## initially unpassivated ZrN(100) with fluorine adsorbed to an areal density of 1.2 atoms/nm², periodic surface cell, 0.84 nm² in area
r²SCAN+rVV10 results
remark: from a provisional projection
initial mean ICOHP of intact Zr–N backbonds, surface Zr later bonded to 1 added F: -3.69 eV
mean ICOHP per intact Zr–N back bond in the modified surface, surface Zr carrying 1 added F: -3.27 eV